Task: estimate the DFT-PBEsol result for CsNiV3O9 (P-6c2).
Answer: D_calc 3.63 g/cm^3

Task: estimate the DFT (r2SCAN) result for a neutral O vacancy (V_{O}) in Ta₄Ag₃LiO₁₂ (R3, #146) (O-rich).
Answer: energy of formation 4.87 eV

Task: estimate the DFT (r2SCAN) result for ZrSc₃N₄ (Pm3̄m, #221).
Answer: magnetization M 0.00 μ_B/atom

Q: What does DFT (r2SCAN) give for Mo₈Si₁₅S (P4mm, #99)?
A: The modulus of elasticity in shear is 177 GPa and the elastic modulus (E) is 415 GPa.